Relaxed structures from a DFT study of Nb on Si's site at the threading edge (a-type) dislocation in SiC (P63mc)

They can include metastable forms and reference structures, such as a clean host or a free molecule. Learned potentials proposed many of the starting structures, and made any amorphous part.

The defect in the dipole's cell (C240NbSi239, net moment 1 μB), relaxed in r2SCAN:
480
Lattice="13.9724 -16.1839 0.0157 16.7774 16.1839 -0.0009 0 0 10.0766" pbc="T T T"
Si 19.754 -5.736 0.012
Si 3.009 -3.273 0.007
Si 8.904 -3.332 0.009
Si 11.852 -3.201 0.007
Si 24.573 -3.049 0.013
Si 9.946 -0.524 0.006
Si 26.504 -0.407 0.018
Si 29.596 -0.442 0.013
Si 19.154 -0.283 0.044
Si 23.358 -0.296 0.043
Si 4.051 2.109 0.011
Si 7.648 2.1 0.022
Si 22.581 2.526 0.014
Si 21.195 5.194 0.014
Si 16.811 13.043 0.001
Si 13.745 13.078 -0.001
Si 4.806 -0.775 0.077
Si 7.112 -0.803 0.111
C 18.833 -0.158 1.841
C 16.823 2.402 1.849
C 14.847 -13.967 1.901
C 10.43 -11.253 1.892
C 13.497 -11.278 1.899
C 16.631 -11.312 1.908
C 8.999 -8.599 1.885
C 12.039 -8.609 1.894
C 15.117 -8.593 1.9
C 18.236 -8.562 1.906
C 21.332 -8.532 1.909
C 7.485 -6.012 1.877
C 10.503 -5.966 1.888
C 13.529 -5.909 1.895
C 16.615 -5.852 1.898
C 19.76 -5.714 1.911
C 22.889 -5.729 1.908
C 5.958 -3.476 1.85
C 8.907 -3.366 1.885
C 3.023 -3.268 1.888
C 11.85 -3.227 1.896
C 14.88 -3.172 1.897
C 18.004 -3.069 1.901
C 24.615 -3.073 1.908
C 21.361 -2.861 1.904
C 7.295 -0.76 1.937
C 4.676 -0.684 1.927
C 1.837 -0.496 1.876
C 10.03 -0.545 1.885
C 12.961 -0.458 1.888
C 15.955 -0.399 1.892
C 26.543 -0.415 1.906
C 29.595 -0.447 1.9
C 23.481 -0.312 1.92
C 4.109 2.097 1.897
C 7.505 2.059 1.904
C 10.772 2.215 1.891
C 28.518 2.248 1.895
C 13.871 2.297 1.878
C 25.5 2.307 1.888
C 19.728 2.538 1.866
C 22.59 2.465 1.87
C 5.821 4.819 1.893
C 8.977 4.891 1.9
C 12.1 4.978 1.889
C 15.155 5.037 1.877
C 24.192 5.018 1.881
C 18.156 5.104 1.867
C 21.193 5.13 1.874
C 22.726 7.644 1.879
C 10.466 7.682 1.892
C 13.562 7.7 1.885
C 16.612 7.715 1.881
C 19.653 7.686 1.881
C 21.201 10.212 1.875
C 18.178 10.326 1.883
C 12.054 10.39 1.888
C 15.138 10.376 1.885
C 16.818 13.028 1.888
C 13.764 13.061 1.889
Si 18.344 1.51 2.435
Si 13.213 -14.862 2.529
Si 11.922 -12.165 2.527
Si 15.02 -12.185 2.525
Si 10.501 -9.495 2.526
Si 13.566 -9.498 2.527
Si 16.673 -9.493 2.526
Si 19.791 -9.504 2.526
Si 9.001 -6.864 2.524
Si 5.949 -6.823 2.523
Si 12.029 -6.842 2.525
Si 15.093 -6.792 2.525
Si 18.216 -6.707 2.527
Si 21.324 -6.664 2.53
Si 4.45 -4.253 2.516
Si 7.455 -4.297 2.516
Si 10.42 -4.215 2.522
Si 13.407 -4.125 2.524
Si 16.501 -4.049 2.525
Si 26.134 -4.004 2.535
Si 22.948 -3.883 2.542
Si 19.72 -3.823 2.54
Si 5.976 -1.775 2.511
Si 8.725 -1.621 2.521
Si 3.191 -1.507 2.534
Si 11.564 -1.442 2.52
Si 14.542 -1.385 2.517
Si 17.615 -1.299 2.521
Si 24.916 -1.301 2.543
Si 28.007 -1.348 2.533
Si 5.715 0.974 2.471
Si 9.282 1.177 2.504
Si 2.373 1.253 2.506
Si 12.431 1.318 2.509
Si 15.456 1.383 2.507
Si 23.943 1.448 2.533
Si 26.929 1.354 2.531
Si 21.13 1.517 2.503
Si 4.212 3.915 2.501
Si 7.421 3.898 2.5
Si 10.591 4.021 2.508
Si 13.678 4.089 2.509
Si 25.652 4.07 2.524
Si 16.696 4.159 2.499
Si 22.654 4.197 2.523
Si 19.692 4.278 2.485
Si 8.927 6.73 2.515
Si 12.032 6.783 2.515
Si 15.099 6.811 2.513
Si 18.129 6.838 2.519
Si 21.186 6.841 2.527
Si 24.233 6.755 2.523
Si 19.666 9.411 2.521
Si 10.472 9.51 2.517
Si 13.584 9.486 2.517
Si 16.639 9.47 2.519
Si 15.256 12.147 2.519
Si 18.268 12.076 2.521
Si 17.065 14.803 2.517
Si 21.759 -1.015 2.618
C 5.957 -1.863 4.328
C 18.212 1.397 4.299
C 21.199 1.615 4.314
C 19.674 4.407 4.33
C 13.259 -14.867 4.428
C 11.943 -12.173 4.423
C 15.038 -12.189 4.425
C 10.509 -9.504 4.417
C 13.574 -9.505 4.423
C 16.678 -9.496 4.429
C 19.793 -9.519 4.434
C 9.004 -6.873 4.407
C 12.028 -6.854 4.417
C 5.949 -6.823 4.402
C 15.088 -6.801 4.425
C 18.216 -6.718 4.434
C 21.327 -6.682 4.437
C 4.443 -4.279 4.388
C 7.457 -4.324 4.392
C 10.416 -4.241 4.405
C 13.387 -4.139 4.419
C 16.481 -4.06 4.429
C 26.156 -4.01 4.436
C 19.724 -3.835 4.445
C 8.753 -1.697 4.401
C 3.233 -1.528 4.408
C 11.526 -1.468 4.414
C 14.503 -1.406 4.412
C 28.05 -1.357 4.428
C 17.583 -1.342 4.409
C 24.942 -1.302 4.433
C 21.797 -1.184 4.443
C 5.658 1.055 4.416
C 9.258 1.176 4.421
C 2.409 1.258 4.417
C 12.379 1.305 4.415
C 26.971 1.345 4.424
C 15.398 1.367 4.41
C 23.971 1.429 4.424
C 4.215 3.923 4.411
C 7.412 3.87 4.414
C 10.578 4.008 4.413
C 13.66 4.073 4.409
C 16.683 4.144 4.399
C 25.667 4.059 4.419
C 22.678 4.222 4.402
C 8.922 6.712 4.418
C 12.029 6.769 4.415
C 15.095 6.8 4.408
C 24.241 6.761 4.409
C 18.113 6.853 4.404
C 21.192 6.861 4.405
C 19.663 9.406 4.399
C 10.481 9.488 4.421
C 13.592 9.478 4.414
C 16.642 9.47 4.406
C 15.28 12.14 4.411
C 18.285 12.068 4.401
C 17.113 14.788 4.413
C 22.968 -3.932 4.451
Si 14.876 -13.973 5.049
Si 10.444 -11.264 5.048
Si 13.511 -11.286 5.046
Si 16.636 -11.317 5.041
Si 9.004 -8.603 5.045
Si 12.042 -8.618 5.045
Si 15.117 -8.6 5.044
Si 18.236 -8.574 5.045
Si 21.332 -8.546 5.047
Si 7.484 -6.026 5.043
Si 10.499 -5.982 5.044
Si 13.519 -5.921 5.044
Si 16.606 -5.863 5.046
Si 22.905 -5.755 5.05
Si 19.761 -5.733 5.044
Si 5.954 -3.52 5.046
Si 8.897 -3.42 5.049
Si 3.047 -3.282 5.035
Si 11.821 -3.245 5.042
Si 14.849 -3.185 5.042
Si 17.992 -3.095 5.048
Si 4.79 -0.701 5.002
Si 12.9 -0.474 5.045
Si 15.904 -0.404 5.036
Si 23.446 -0.328 5.038
Si 18.887 -0.213 5.027
Si 7.496 2.017 5.038
Si 4.108 2.111 5.023
Si 10.746 2.208 5.036
Si 13.83 2.283 5.038
Si 16.792 2.383 5.042
Nb 19.707 2.5 5.041
Si 22.612 2.488 5.048
Si 5.82 4.806 5.03
Si 8.968 4.868 5.026
Si 12.089 4.965 5.031
Si 15.143 5.026 5.032
Si 24.211 5.026 5.045
Si 18.137 5.121 5.034
Si 21.203 5.141 5.031
Si 22.732 7.649 5.044
Si 10.468 7.666 5.032
Si 13.561 7.692 5.034
Si 16.605 7.721 5.037
Si 19.651 7.687 5.039
Si 21.199 10.201 5.04
Si 18.186 10.324 5.036
Si 12.065 10.385 5.037
Si 15.148 10.374 5.037
Si 16.849 13.022 5.037
Si 13.795 13.058 5.036
Si 24.635 -3.074 5.053
Si 21.411 -2.906 5.056
Si 7.267 -1.019 5.097
Si 9.961 -0.562 5.063
Si 1.912 -0.504 5.058
Si 29.651 -0.454 5.055
Si 26.583 -0.423 5.05
Si 28.549 2.237 5.05
Si 25.522 2.289 5.055
C 14.866 -13.969 6.943
C 13.505 -11.274 6.935
C 16.629 -11.309 6.937
C 10.441 -11.249 6.933
C 9.008 -8.58 6.925
C 12.041 -8.599 6.932
C 15.116 -8.59 6.938
C 18.236 -8.577 6.944
C 21.334 -8.546 6.946
C 7.487 -5.998 6.917
C 10.496 -5.948 6.926
C 13.522 -5.901 6.934
C 16.613 -5.854 6.943
C 19.753 -5.742 6.946
C 5.954 -3.499 6.907
C 3.041 -3.28 6.905
C 8.871 -3.35 6.915
C 11.816 -3.22 6.926
C 14.861 -3.169 6.932
C 18.003 -3.08 6.943
C 5.132 -0.784 6.876
C 6.772 -0.808 6.889
C 2.036 -0.51 6.939
C 9.806 -0.548 6.94
C 12.871 -0.467 6.93
C 29.679 -0.452 6.943
C 15.913 -0.415 6.918
C 26.6 -0.421 6.94
C 18.946 -0.314 6.89
C 23.552 -0.337 6.922
C 4.108 2.114 6.926
C 7.585 2.091 6.935
C 10.795 2.229 6.932
C 28.543 2.245 6.939
C 13.875 2.292 6.926
C 25.522 2.3 6.938
C 16.878 2.36 6.92
C 22.631 2.545 6.908
C 5.831 4.798 6.932
C 8.994 4.902 6.922
C 12.109 4.986 6.923
C 15.166 5.033 6.918
C 18.163 5.113 6.915
C 24.211 5.054 6.923
C 21.186 5.166 6.906
C 10.469 7.685 6.929
C 13.567 7.705 6.925
C 16.613 7.727 6.919
C 19.649 7.708 6.914
C 22.728 7.672 6.918
C 21.198 10.222 6.913
C 18.182 10.337 6.916
C 12.054 10.398 6.931
C 15.145 10.386 6.924
C 16.847 13.032 6.92
C 13.779 13.066 6.926
C 22.881 -5.733 6.952
C 24.598 -3.064 6.952
C 21.312 -2.876 6.963
C 19.76 2.563 7.08
Si 4.579 -2.493 7.546
Si 13.357 -13.051 7.569
Si 16.522 -13.111 7.57
Si 11.991 -10.371 7.567
Si 15.083 -10.392 7.566
Si 18.229 -10.431 7.567
Si 8.968 -10.315 7.568
Si 7.493 -7.712 7.566
Si 10.524 -7.704 7.566
Si 13.568 -7.693 7.565
Si 16.662 -7.674 7.566
Si 19.777 -7.609 7.567
Si 22.876 -7.583 7.571
Si 5.958 -5.182 7.564
Si 8.965 -5.095 7.568
Si 11.969 -5.006 7.563
Si 15.024 -4.969 7.563
Si 18.135 -4.893 7.565
Si 24.487 -4.862 7.57
Si 21.312 -4.769 7.572
Si 7.342 -2.546 7.569
Si 10.247 -2.33 7.564
Si 13.257 -2.259 7.56
Si 16.333 -2.205 7.558
Si 26.253 -2.192 7.57
Si 19.519 -2.084 7.554
Si 23.073 -2.079 7.575
Si 3.756 0.34 7.567
Si 8.088 0.338 7.586
Si 0.56 0.444 7.561
Si 11.233 0.453 7.567
Si 14.295 0.511 7.56
Si 25.158 0.533 7.571
Si 28.208 0.477 7.572
Si 17.303 0.589 7.554
Si 22.34 0.843 7.562
Si 20.132 0.856 7.603
Si 5.839 2.928 7.569
Si 9.124 3.094 7.556
Si 12.276 3.195 7.557
Si 27.075 3.171 7.571
Si 15.317 3.257 7.553
Si 24.136 3.323 7.567
Si 18.242 3.394 7.596
Si 21.222 3.485 7.604
Si 7.388 5.777 7.553
Si 10.52 5.865 7.553
Si 13.613 5.92 7.553
Si 16.642 5.976 7.555
Si 19.664 5.993 7.561
Si 22.722 5.959 7.563
Si 21.191 8.511 7.56
Si 12.02 8.6 7.554
Si 15.097 8.615 7.557
Si 18.143 8.594 7.557
Si 19.728 11.159 7.557
Si 13.633 11.288 7.556
Si 16.703 11.264 7.556
Si 18.423 13.901 7.556
Si 15.379 13.959 7.555
C 8.956 -10.31 9.45
C 7.495 -7.697 9.444
C 5.962 -5.152 9.435
C 8.981 -5.078 9.45
C 4.522 -2.479 9.429
C 7.4 -2.504 9.435
C 3.567 0.368 9.435
C 8.286 0.377 9.442
C 11.343 0.476 9.448
C 17.44 0.607 9.432
C 15.356 3.275 9.433
C 24.101 3.324 9.437
C 13.626 5.931 9.447
C 16.653 5.982 9.438
C 19.666 6.007 9.438
C 22.725 5.975 9.437
C 21.196 8.522 9.442
C 15.095 8.622 9.448
C 18.14 8.6 9.445
C 19.715 11.164 9.446
C 16.688 11.272 9.45
C 18.374 13.912 9.447
C 14.436 -15.726 9.461
C 16.493 -13.102 9.473
C 13.321 -13.04 9.464
C 11.978 -10.362 9.459
C 15.072 -10.384 9.467
C 18.229 -10.431 9.473
C 10.525 -7.696 9.453
C 13.569 -7.681 9.462
C 16.665 -7.667 9.467
C 19.776 -7.598 9.474
C 22.876 -7.576 9.475
C 11.985 -4.989 9.458
C 15.041 -4.954 9.461
C 18.145 -4.879 9.467
C 24.475 -4.855 9.471
C 21.311 -4.766 9.48
C 10.298 -2.305 9.453
C 13.308 -2.24 9.457
C 16.381 -2.186 9.461
C 26.208 -2.185 9.471
C 19.566 -2.068 9.474
C 23.025 -2.081 9.48
C 14.389 0.53 9.45
C 25.037 0.55 9.467
C 28.128 0.488 9.464
C 22.05 0.849 9.455
C 20.423 0.864 9.479
C 5.844 2.887 9.466
C 9.157 3.111 9.464
C 12.316 3.211 9.453
C 27.039 3.184 9.456
C 18.284 3.395 9.452
C 21.213 3.524 9.456
C 7.39 5.78 9.46
C 10.531 5.877 9.457
C 12.019 8.608 9.453
C 13.616 11.295 9.452
C 15.333 13.967 9.45
Si 14.816 -13.963 10.088
Si 13.485 -11.267 10.086
Si 16.613 -11.303 10.087
Si 10.421 -11.24 10.085
Si 9 -8.574 10.084
Si 12.036 -8.592 10.084
Si 15.113 -8.582 10.084
Si 18.235 -8.57 10.085
Si 21.333 -8.535 10.087
Si 7.487 -5.977 10.082
Si 10.504 -5.94 10.083
Si 13.532 -5.889 10.082
Si 16.623 -5.842 10.08
Si 22.88 -5.726 10.087
Si 5.954 -3.436 10.065
Si 14.896 -3.15 10.081
Si 18.032 -3.058 10.079
Si 21.316 -2.894 10.085
Si 1.905 -0.498 10.07
Si 12.96 -0.448 10.079
Si 16.018 -0.391 10.079
Si 10.847 2.243 10.077
Si 13.928 2.308 10.069
Si 25.468 2.312 10.085
Si 28.493 2.253 10.087
Si 16.915 2.378 10.057
Si 19.814 2.556 10.074
Si 5.831 4.798 10.07
Si 9.009 4.917 10.076
Si 12.127 4.999 10.072
Si 15.182 5.047 10.068
Si 24.191 5.05 10.082
Si 18.179 5.125 10.077
Si 10.474 7.695 10.072
Si 13.569 7.716 10.072
Si 16.617 7.731 10.074
Si 19.654 7.72 10.08
Si 22.731 7.68 10.081
Si 21.202 10.242 10.079
Si 18.173 10.341 10.078
Si 12.044 10.409 10.072
Si 15.134 10.393 10.075

The defect in the dipole's cell (C240NbSi239, net moment 1 μB), relaxed in r2SCAN:
480
Lattice="13.9724 -16.1839 0.0157 16.7774 16.1839 -0.0009 0 0 10.0766" pbc="T T T"
Si 7.488 -5.981 0.006
Si 3.016 -3.266 0.008
Si 8.907 -3.337 0.008
Si 11.855 -3.203 0.008
Si 24.569 -3.043 0.013
Si 9.949 -0.53 0.008
Si 16.022 -0.386 0.009
Si 26.501 -0.396 0.014
Si 23.349 -0.291 0.029
Si 4.048 2.117 0.009
Si 7.642 2.097 0.021
Si 21.189 5.178 0.013
Si 13.531 7.691 0.027
Si 16.653 7.708 0.031
Si 19.666 7.715 0.007
Si 21.209 10.243 0.005
Si 18.183 10.348 0.006
Si 15.139 10.437 0.028
Si 13.744 13.097 -0.001
Si 16.82 13.062 0.003
Si 4.815 -0.769 0.077
Si 7.12 -0.806 0.112
Si 19.154 -0.25 0.075
C 14.845 -13.96 1.899
C 10.426 -11.253 1.89
C 13.495 -11.272 1.897
C 16.627 -11.305 1.907
C 8.995 -8.602 1.884
C 12.037 -8.607 1.892
C 15.116 -8.584 1.9
C 18.233 -8.556 1.906
C 21.327 -8.533 1.908
C 7.484 -6.015 1.877
C 10.504 -5.97 1.887
C 13.531 -5.906 1.895
C 16.619 -5.838 1.899
C 19.762 -5.711 1.911
C 22.894 -5.739 1.906
C 5.962 -3.472 1.851
C 8.911 -3.376 1.883
C 3.029 -3.262 1.889
C 11.853 -3.23 1.896
C 14.885 -3.166 1.897
C 24.619 -3.076 1.907
C 18.016 -3.047 1.904
C 21.377 -2.889 1.898
C 7.31 -0.769 1.934
C 4.685 -0.676 1.927
C 10.035 -0.552 1.886
C 1.845 -0.488 1.875
C 12.964 -0.459 1.89
C 15.961 -0.393 1.894
C 26.548 -0.41 1.9
C 29.601 -0.439 1.897
C 23.489 -0.313 1.899
C 18.9 -0.121 1.891
C 4.101 2.106 1.896
C 7.492 2.055 1.903
C 10.764 2.207 1.892
C 13.87 2.295 1.882
C 25.495 2.307 1.882
C 28.516 2.254 1.892
C 16.837 2.404 1.863
C 22.575 2.456 1.873
C 19.737 2.557 1.855
C 5.814 4.821 1.892
C 8.969 4.886 1.899
C 12.092 4.967 1.888
C 15.151 5.036 1.882
C 24.185 5.014 1.881
C 18.159 5.098 1.876
C 21.182 5.122 1.882
C 22.724 7.641 1.88
C 10.458 7.675 1.89
C 13.55 7.692 1.904
C 16.62 7.711 1.901
C 19.657 7.687 1.881
C 21.204 10.214 1.877
C 18.183 10.331 1.885
C 12.055 10.388 1.887
C 15.141 10.389 1.903
C 16.827 13.038 1.886
C 13.767 13.069 1.886
Si 13.211 -14.852 2.527
Si 11.918 -12.159 2.525
Si 15.017 -12.177 2.523
Si 10.499 -9.496 2.525
Si 13.566 -9.492 2.526
Si 16.67 -9.484 2.525
Si 19.784 -9.5 2.525
Si 9.001 -6.868 2.524
Si 5.951 -6.829 2.524
Si 12.032 -6.841 2.525
Si 15.097 -6.781 2.525
Si 18.217 -6.698 2.527
Si 21.322 -6.663 2.53
Si 4.456 -4.251 2.517
Si 7.458 -4.3 2.516
Si 10.426 -4.221 2.522
Si 13.414 -4.12 2.524
Si 16.513 -4.027 2.526
Si 26.135 -4 2.533
Si 22.952 -3.893 2.546
Si 19.727 -3.814 2.539
Si 5.986 -1.769 2.511
Si 8.735 -1.634 2.519
Si 3.199 -1.497 2.535
Si 11.571 -1.445 2.52
Si 14.554 -1.378 2.517
Si 17.652 -1.254 2.521
Si 24.92 -1.298 2.54
Si 28.011 -1.335 2.53
Si 5.697 0.991 2.473
Si 9.273 1.163 2.504
Si 2.37 1.264 2.505
Si 12.432 1.312 2.512
Si 15.468 1.384 2.511
Si 23.934 1.445 2.526
Si 26.925 1.36 2.527
Si 18.382 1.545 2.493
Si 4.205 3.923 2.501
Si 7.41 3.896 2.499
Si 10.58 4.009 2.508
Si 13.675 4.081 2.512
Si 25.646 4.068 2.522
Si 16.696 4.154 2.511
Si 22.648 4.187 2.53
Si 19.688 4.256 2.525
Si 8.915 6.725 2.514
Si 24.231 6.747 2.523
Si 12.011 6.766 2.512
Si 15.097 6.8 2.515
Si 18.145 6.825 2.519
Si 21.189 6.83 2.526
Si 19.673 9.41 2.523
Si 10.468 9.503 2.516
Si 13.579 9.488 2.515
Si 16.649 9.475 2.518
Si 18.276 12.085 2.522
Si 15.262 12.171 2.515
Si 17.072 14.817 2.515
Si 21.825 -1.091 2.629
Si 21.101 1.583 2.609
C 5.963 -1.86 4.328
C 13.259 -14.86 4.426
C 11.941 -12.168 4.42
C 15.035 -12.182 4.423
C 10.507 -9.504 4.416
C 13.574 -9.498 4.421
C 16.676 -9.489 4.427
C 19.787 -9.517 4.433
C 9.003 -6.878 4.407
C 12.031 -6.853 4.416
C 5.946 -6.835 4.404
C 15.094 -6.788 4.425
C 18.218 -6.708 4.434
C 21.326 -6.684 4.437
C 4.447 -4.279 4.389
C 7.457 -4.331 4.392
C 10.421 -4.246 4.405
C 13.393 -4.135 4.419
C 16.496 -4.033 4.43
C 26.167 -4.015 4.435
C 19.735 -3.82 4.443
C 8.762 -1.711 4.399
C 3.241 -1.521 4.409
C 11.531 -1.471 4.415
C 14.51 -1.399 4.414
C 17.606 -1.276 4.411
C 21.953 -1.263 4.399
C 24.984 -1.306 4.428
C 28.065 -1.35 4.424
C 5.646 1.064 4.416
C 9.249 1.166 4.421
C 2.408 1.266 4.416
C 12.376 1.304 4.417
C 15.403 1.374 4.414
C 23.97 1.418 4.411
C 26.972 1.35 4.421
C 18.301 1.585 4.393
C 21.09 1.636 4.403
C 4.209 3.93 4.41
C 7.403 3.867 4.414
C 10.567 3.998 4.412
C 13.654 4.071 4.413
C 25.662 4.057 4.416
C 16.669 4.159 4.409
C 22.663 4.195 4.406
C 19.657 4.283 4.401
C 8.912 6.708 4.416
C 24.236 6.749 4.408
C 12.008 6.75 4.403
C 15.09 6.8 4.411
C 18.132 6.831 4.397
C 21.182 6.832 4.402
C 19.666 9.402 4.402
C 10.488 9.475 4.421
C 13.596 9.477 4.416
C 16.651 9.47 4.406
C 18.291 12.073 4.403
C 15.288 12.162 4.4
C 17.123 14.8 4.411
C 22.985 -3.963 4.453
Si 14.874 -13.965 5.047
Si 10.436 -11.265 5.045
Si 13.508 -11.28 5.044
Si 16.632 -11.308 5.04
Si 8.999 -8.611 5.044
Si 12.04 -8.617 5.044
Si 15.117 -8.59 5.043
Si 18.232 -8.564 5.044
Si 21.322 -8.544 5.045
Si 7.483 -6.035 5.043
Si 10.5 -5.987 5.044
Si 13.522 -5.915 5.044
Si 16.612 -5.842 5.045
Si 22.907 -5.766 5.05
Si 19.762 -5.718 5.042
Si 5.959 -3.52 5.046
Si 8.902 -3.431 5.049
Si 3.056 -3.274 5.035
Si 11.826 -3.247 5.042
Si 14.857 -3.175 5.042
Si 24.64 -3.075 5.047
Si 18.005 -3.045 5.047
Si 4.8 -0.692 5.001
Si 12.906 -0.476 5.046
Si 15.91 -0.393 5.041
Si 26.595 -0.417 5.045
Si 23.481 -0.344 5.024
Si 18.856 -0.065 5.031
Si 7.485 2.012 5.038
Si 4.102 2.12 5.022
Si 10.74 2.196 5.036
Si 28.545 2.244 5.047
Si 13.836 2.273 5.04
Si 25.508 2.285 5.047
Si 16.797 2.396 5.048
Si 22.568 2.43 5.03
Si 19.72 2.547 5.032
Si 5.813 4.81 5.029
Si 8.957 4.861 5.025
Si 12.079 4.945 5.029
Si 15.139 5.019 5.035
Si 24.193 5.007 5.043
Si 18.149 5.093 5.038
Si 21.179 5.102 5.033
Si 22.724 7.629 5.041
Si 10.454 7.657 5.028
Si 13.536 7.674 4.991
Si 16.624 7.704 4.994
Si 19.661 7.677 5.037
Si 21.205 10.199 5.041
Si 18.198 10.328 5.036
Si 12.062 10.385 5.033
Si 15.156 10.398 4.992
Si 16.862 13.039 5.034
Si 13.796 13.072 5.03
Si 21.439 -2.909 5.053
Si 7.282 -1.034 5.1
Si 9.965 -0.571 5.062
Si 1.922 -0.493 5.056
Si 29.658 -0.444 5.052
C 14.865 -13.961 6.941
C 13.502 -11.268 6.934
C 16.625 -11.302 6.935
C 10.437 -11.248 6.93
C 9.007 -8.583 6.924
C 12.04 -8.598 6.931
C 15.115 -8.583 6.936
C 18.23 -8.57 6.943
C 21.321 -8.545 6.945
C 7.487 -6.002 6.917
C 10.497 -5.951 6.925
C 13.523 -5.898 6.934
C 16.615 -5.843 6.942
C 19.753 -5.734 6.945
C 5.958 -3.498 6.907
C 8.874 -3.356 6.914
C 3.048 -3.273 6.906
C 11.818 -3.223 6.926
C 14.863 -3.164 6.933
C 18.006 -3.064 6.944
C 24.602 -3.062 6.947
C 5.139 -0.78 6.875
C 6.777 -0.809 6.887
C 9.805 -0.557 6.939
C 2.046 -0.496 6.939
C 12.869 -0.47 6.931
C 15.909 -0.411 6.924
C 26.603 -0.409 6.936
C 29.683 -0.44 6.94
C 18.938 -0.3 6.883
C 23.558 -0.338 6.913
C 4.106 2.121 6.926
C 7.578 2.088 6.935
C 10.782 2.216 6.932
C 13.867 2.288 6.93
C 25.516 2.303 6.932
C 28.541 2.252 6.935
C 16.858 2.365 6.93
C 22.627 2.539 6.897
C 19.739 2.577 6.902
C 5.825 4.801 6.931
C 8.983 4.897 6.921
C 12.086 4.957 6.924
C 15.157 5.029 6.927
C 18.166 5.105 6.918
C 24.205 5.05 6.922
C 21.184 5.167 6.903
C 13.441 7.626 6.879
C 10.438 7.677 6.927
C 16.706 7.677 6.882
C 19.667 7.706 6.915
C 22.731 7.665 6.917
C 21.203 10.223 6.914
C 18.191 10.345 6.92
C 12.055 10.397 6.932
C 15.168 10.524 6.879
C 13.775 13.092 6.921
C 16.865 13.064 6.919
C 22.88 -5.737 6.953
C 21.319 -2.872 6.96
Si 4.589 -2.487 7.547
Si 22.329 0.838 7.543
Si 20.118 0.892 7.547
Si 16.519 -13.104 7.569
Si 13.353 -13.044 7.567
Si 11.987 -10.369 7.565
Si 15.079 -10.385 7.564
Si 18.223 -10.423 7.566
Si 8.961 -10.319 7.566
Si 7.494 -7.717 7.564
Si 10.522 -7.707 7.565
Si 13.566 -7.689 7.564
Si 16.659 -7.663 7.564
Si 19.769 -7.6 7.565
Si 22.854 -7.582 7.571
Si 5.965 -5.182 7.565
Si 8.966 -5.101 7.568
Si 11.97 -5.007 7.563
Si 15.025 -4.962 7.563
Si 18.136 -4.876 7.563
Si 24.478 -4.855 7.569
Si 21.31 -4.76 7.57
Si 7.349 -2.549 7.569
Si 10.25 -2.337 7.564
Si 13.26 -2.26 7.561
Si 16.335 -2.196 7.561
Si 26.244 -2.172 7.567
Si 19.517 -2.054 7.552
Si 23.071 -2.073 7.569
Si 3.764 0.349 7.566
Si 8.091 0.335 7.585
Si 11.232 0.442 7.568
Si 0.565 0.455 7.56
Si 14.296 0.506 7.564
Si 25.153 0.54 7.565
Si 28.207 0.487 7.569
Si 17.302 0.593 7.561
Si 5.834 2.932 7.568
Si 9.116 3.087 7.556
Si 12.265 3.169 7.559
Si 15.316 3.242 7.565
Si 27.067 3.173 7.566
Si 24.12 3.317 7.563
Si 18.257 3.371 7.565
Si 21.194 3.468 7.554
Si 7.378 5.778 7.552
Si 10.503 5.853 7.554
Si 13.585 5.865 7.559
Si 16.655 5.931 7.567
Si 22.717 5.949 7.563
Si 19.668 5.984 7.563
Si 21.207 8.51 7.562
Si 11.963 8.598 7.557
Nb 15.07 8.623 7.56
Si 18.189 8.602 7.565
Si 19.745 11.169 7.559
Si 13.609 11.333 7.559
Si 16.741 11.315 7.56
Si 18.44 13.923 7.556
Si 15.385 13.979 7.554
C 8.949 -10.312 9.448
C 7.493 -7.7 9.444
C 5.965 -5.151 9.436
C 8.981 -5.082 9.449
C 4.529 -2.475 9.43
C 7.405 -2.506 9.434
C 3.574 0.373 9.435
C 8.287 0.377 9.441
C 11.341 0.471 9.448
C 17.438 0.611 9.44
C 22.039 0.846 9.436
C 20.407 0.884 9.435
C 15.355 3.273 9.444
C 24.089 3.32 9.437
C 18.293 3.385 9.429
C 21.199 3.519 9.421
C 16.655 5.975 9.449
C 19.664 6.008 9.441
C 22.718 5.971 9.44
C 21.199 8.524 9.442
C 19.72 11.17 9.447
C 18.382 13.922 9.447
C 15.337 13.975 9.449
C 14.44 -15.72 9.459
C 16.491 -13.096 9.472
C 13.319 -13.035 9.462
C 11.974 -10.36 9.457
C 15.07 -10.378 9.466
C 18.225 -10.425 9.472
C 10.522 -7.698 9.452
C 13.567 -7.678 9.461
C 16.663 -7.658 9.467
C 19.772 -7.593 9.473
C 22.869 -7.578 9.474
C 11.984 -4.99 9.458
C 15.041 -4.949 9.461
C 18.148 -4.867 9.467
C 24.474 -4.854 9.47
C 21.312 -4.766 9.476
C 10.299 -2.309 9.453
C 13.309 -2.24 9.458
C 16.383 -2.18 9.463
C 26.208 -2.179 9.467
C 23.027 -2.082 9.474
C 19.572 -2.049 9.481
C 14.386 0.53 9.453
C 28.13 0.493 9.461
C 25.035 0.553 9.46
C 5.839 2.89 9.466
C 9.151 3.108 9.464
C 12.311 3.203 9.454
C 27.034 3.186 9.452
C 7.384 5.78 9.459
C 10.523 5.872 9.457
C 13.618 5.924 9.452
C 12.009 8.605 9.455
C 18.145 8.602 9.45
C 13.616 11.302 9.453
C 16.694 11.284 9.453
C 15.095 8.622 9.572
Si 14.815 -13.955 10.086
Si 13.481 -11.261 10.084
Si 16.609 -11.296 10.086
Si 10.416 -11.239 10.083
Si 8.997 -8.578 10.083
Si 12.035 -8.59 10.082
Si 15.111 -8.575 10.083
Si 18.23 -8.563 10.084
Si 21.323 -8.534 10.087
Si 10.505 -5.944 10.082
Si 13.534 -5.885 10.082
Si 16.625 -5.83 10.081
Si 19.753 -5.729 10.088
Si 22.874 -5.725 10.087
Si 5.959 -3.434 10.066
Si 14.901 -3.145 10.082
Si 18.04 -3.04 10.083
Si 21.314 -2.891 10.082
Si 1.913 -0.487 10.069
Si 12.962 -0.45 10.082
Si 29.599 -0.43 10.088
Si 10.841 2.234 10.079
Si 13.929 2.301 10.075
Si 25.46 2.314 10.081
Si 28.488 2.26 10.084
Si 16.929 2.373 10.067
Si 22.561 2.518 10.084
Si 19.817 2.555 10.077
Si 5.824 4.802 10.07
Si 8.998 4.912 10.076
Si 12.114 4.983 10.075
Si 15.181 5.034 10.077
Si 24.184 5.043 10.082
Si 18.192 5.104 10.081
Si 10.456 7.688 10.073
Si 22.732 7.674 10.082
Si 12.035 10.413 10.074
